Computed values

Q: What does r²SCAN give for ScZn3GaS6 (R3m, #160) (remark: doubtful: the result may have an error that comes from the set-up or the analysis)?
A: The mean first-shell distance ⟨R⟩ for the S site is 2.445 Å.

Q: What does TM give for NaInF2Cl2 (P4/mmm, #123)?
A: The formation enthalpy is -2.00 eV per atom.

Task: estimate the B3PW91 result for double perovskite Ba2YSbO6.
Answer: calculated smallest direct gap 5.902 eV

Q: What does optPBE-vdW give for MgZn2In2O6 (R3m, #160)?
A: The electron band mass is 0.22 m_e.

Q: What does PBEsol give for ZnIr2Se4 (Fd-3m, #227) (remark: doubtful)?
A: The one-third of the trace of the high-frequency dielectric tensor is 15.46, the average lattice thermal conductivity at 300 K is 17.28 W/(m·K), the isotopically pure lattice thermal conductivity κ_pure at 300 K, averaged over x, y and z is 17.62 W/(m·K) and the zero-frequency electronic refractive index (directional average) is 3.932.

Q: What does r²SCAN give for La3ZnAl3Si2 (P-62m, #189)?
A: The V/N is 22.5 Å3/atom.

Q: What does r²SCAN give for La2AgZn3 (P-6m2, #187)?
A: The electronic DOS in a window of about ±0.2 eV centered on the Fermi energy is 0.964 states/eV per atom, the ħω_p (directional average) is 3.767 eV, the in-plane Drude plasma frequency is 3.616 eV, the orientation-averaged ρλ product is 15.39 10⁻¹⁶ Ω m² and the in-plane ρ0 × λ (⊥ c) is 16.91 10⁻¹⁶ Ω m².

Q: What does r²SCAN give for GaAl6Sb7 (R3m, #160) (remark: without LO-TO splitting)?
A: The highest phonon wavenumber at q = 0 (without LO–TO splitting) is 332 cm-1.